Simulation summary

Fr2PtTe2 (space group Immm), neutral vacancy on the Pt sublattice, supercell size: 35 atoms; DSH; calculated electronic gap between occupied and empty levels: 1.333 eV; net spin magnetisation per cell: 2 μB; maximum spin magnetic moment on a single atom: 0.322 μB
Mg2CdZnSe4 (space group P3m1), neutral vacancy on the Cd sublattice, supercell size: 32 atoms; LDA; calculated electronic gap between occupied and empty levels: 0.000 eV
In3AlN4 (space group Pc), C at the N position (site 4 of 4), sublattice concentration 1/16; PBEsol+D3(BJ); calculated electronic gap between occupied and empty levels: 0.000 eV
Ga4Al3As6Sb (space group R3m), Ge substituting for Ga (site 1 of 4), 1 in 12; LC-ωPBE; calculated electronic gap between occupied and empty levels: 0.000 eV
Sc6WSb2 (space group P31m), neutral vacancy on the Sb sublattice, supercell size: 27 atoms; HSE06; calculated electronic gap between occupied and empty levels: 0.000 eV
beta-CuGaO2, Ge at the Ga position, sublattice concentration 1/8; vdW-DF2; calculated electronic gap between occupied and empty levels: 0.000 eV
InAl2AsSb2 (space group P1), neutral Sb vacancy (next to 1 Al and 3 In), 48-atom cell; r²SCAN; calculated electronic gap between occupied and empty levels: 0.000 eV
WMoS3Se (space group P-3m1), I at the Se position, sublattice concentration 1/6; HSE06+D3(BJ); calculated electronic gap between occupied and empty levels: 0.000 eV